Calculated properties

polar orthorhombic hafnium dioxide in Pca21, #29, Sc_Hf-Sc_Hf complex / HSE06 / total spin moment for q = 0 0 μ_B / total spin moment for q = -2 0 μ_B